Computed values

Al (Fm-3m), free-standing 3.91 nm thick (111) film, 17 atomic layers, 300 K, current along [10-1]
functional: r2SCAN
remark: not checked against measurements
ballistic conductance per width (Fermi level shifted by -0.2 eV): 57.5 G₀/nm
ballistic conductance per width (Fermi level shifted by -0.1 eV): 56.9 G₀/nm
ballistic conductance per width (Fermi level shifted by +0.1 eV): 59.2 G₀/nm
ballistic conductance per width (Fermi level shifted by +0.2 eV): 60.4 G₀/nm

Ir (Fm-3m), self-supporting film (orientation (110), thickness 1.09 nm), 8 atomic planes, ordered array of 9.5 N adatoms per nm² on the upper surface, at 300 K, current flow in the [001] direction
functional: r2SCAN
remark: not checked against measurements; the adsorbed layer is unstable against desorbing as molecules
ballistic conductance per width (Fermi level shifted by -0.2 eV): 12.9 G₀/nm
ballistic conductance per width (Fermi level shifted by -0.1 eV): 13.9 G₀/nm
ballistic conductance per width (Fermi level shifted by +0.1 eV): 13.7 G₀/nm
ballistic conductance per width (Fermi level shifted by +0.2 eV): 13.5 G₀/nm

RuAl (Pm-3m), free-standing 1.12 nm thick (111) film, 13 atomic layers, both faces Al-terminated, with 6.5 Cl atoms/nm² adsorbed in an ordered layer on the top face, 300 K, current along [1-21]
functional: PBEsol on rescaled r2SCAN geometries
remark: not checked against measurements
ballistic conductance per width (Fermi level shifted by -0.2 eV): 12.1 G₀/nm
ballistic conductance per width (Fermi level shifted by -0.1 eV): 11.7 G₀/nm
ballistic conductance per width (Fermi level shifted by +0.1 eV): 10.5 G₀/nm
ballistic conductance per width (Fermi level shifted by +0.2 eV): 9.45 G₀/nm

Mo (Im-3m), self-supporting film (orientation (100), thickness 1.42 nm), [001] transport, 9 ML slab, 300 K
functional: PBEsol on rescaled r2SCAN geometries
remark: not checked against measurements
ballistic conductance per width (Fermi level shifted by -0.2 eV): 16.1 G₀/nm
ballistic conductance per width (Fermi level shifted by -0.1 eV): 16.4 G₀/nm
ballistic conductance per width (Fermi level shifted by +0.1 eV): 18.7 G₀/nm
ballistic conductance per width (Fermi level shifted by +0.2 eV): 17.9 G₀/nm

MoP (P-6m2), free-standing 1.11 nm thick (0001) film, 7 atomic layers, both faces Mo-terminated, with 5.5 H atoms/nm² adsorbed in an ordered layer on the top face, 300 K, current along [1-100]
functional: r2SCAN
remark: not checked against measurements
ballistic conductance per width: 7.70 G₀/nm
ballistic conductance per cross-sectional area: 0.536 ×10¹⁵ S/m²
ratio to the bulk's ballistic conductance per area: 0.903
ratio to the bulk's conductivity (at the same constant relaxation time): 0.445
ratio to the clean film's ballistic conductance (along the same crystal direction): 0.928

Cu (Fm-3m), free-standing 0.72 nm thick (100) film, 4 atomic layers, with 7.8 H atoms/nm² adsorbed in an ordered layer on the top face, 300 K, current along [001]
functional: PBEsol on rescaled r2SCAN geometries
remark: not checked against measurements
ballistic conductance per width: 6.02 G₀/nm
ballistic conductance per cross-sectional area: 0.654 ×10¹⁵ S/m²
ratio to the bulk's ballistic conductance per area: 0.585
ratio to the bulk's conductivity (at the same constant relaxation time): 0.391
ratio to the clean film's ballistic conductance (along the same crystal direction): 0.579

NiSi2 (Fm-3m), self-supporting film (orientation (110), thickness 3.05 nm), [1-10] transport, 16 ML slab, 300 K
functional: r2SCAN
remark: not checked against measurements
ballistic conductance per width: 16.4 G₀/nm
ballistic conductance per cross-sectional area: 0.418 ×10¹⁵ S/m²
ratio to the bulk's ballistic conductance per area: 0.758
ratio to the bulk's conductivity (at the same constant relaxation time): 0.673

CoSi2 (Fm-3m), self-supporting film (orientation (110), thickness 1.13 nm), [001] transport, 6 ML slab, 300 K
functional: r2SCAN
remark: not checked against measurements
ballistic conductance per width: 5.46 G₀/nm
ballistic conductance per cross-sectional area: 0.375 ×10¹⁵ S/m²
ratio to the bulk's ballistic conductance per area: 0.474
ratio to the bulk's conductivity (at the same constant relaxation time): 0.212

NiAl (Pm-3m), self-supporting film (orientation (100), thickness 1.29 nm), 9-atomic-layer slab, Al termination on both surfaces, ordered H overlayer adsorbed on the upper one at a coverage of 6.1 atoms/nm², 300 K, current ∥ [011]
functional: RPBE on rescaled r2SCAN geometries
remark: not checked against measurements
ballistic conductance per width: 15.0 G₀/nm
ballistic conductance per cross-sectional area: 0.884 ×10¹⁵ S/m²
ratio to the bulk's ballistic conductance per area: 0.886
ratio to the bulk's conductivity (at the same constant relaxation time): 0.776
ratio to the clean film's ballistic conductance (along the same crystal direction): 0.917

NiSi (Pnma), free-standing 0.56 nm thick (001) film, 8 atomic layers, both faces Si-terminated and cut 0.59 Å above the next Ni layer, 300 K, current along [010]
functional: RPBE on rescaled r2SCAN geometries
remark: not checked against measurements; a slightly lower magnetic state may exist
ballistic conductance per width: 6.56 G₀/nm
ballistic conductance per cross-sectional area: 0.898 ×10¹⁵ S/m²
ratio to the bulk's ballistic conductance per area: 1.60
ratio to the bulk's conductivity (at the same constant relaxation time): 1.40

MoSi2 (I4/mmm), self-supporting film (orientation (001), thickness 0.78 nm), 6-atomic-layer slab, both surfaces Si-terminated, unrelaxed spacing of 1.29 Å to the subsurface Mo layer, ordered O adlayer (9.7 atoms/nm²) on the top surface, T = 300 K, transport along [010]
functional: RPBE on rescaled r2SCAN geometries
remark: not checked against measurements; partly reconstructed from the ideal cut
ballistic conductance per width (Fermi level shifted by -0.2 eV): 4.00 G₀/nm
ballistic conductance per width (Fermi level shifted by -0.1 eV): 3.68 G₀/nm
ballistic conductance per width (Fermi level shifted by +0.1 eV): 3.41 G₀/nm
ballistic conductance per width (Fermi level shifted by +0.2 eV): 4.87 G₀/nm

Rh (Fm-3m), self-supporting film (orientation (100), thickness 1.14 nm), [001] transport, 6 ML slab, 300 K
functional: PBEsol on rescaled r2SCAN geometries
remark: not checked against measurements
ballistic conductance per width: 28.2 G₀/nm
ballistic conductance per cross-sectional area: 1.93 ×10¹⁵ S/m²
ratio to the bulk's ballistic conductance per area: 0.805
ratio to the bulk's conductivity (at the same constant relaxation time): 0.634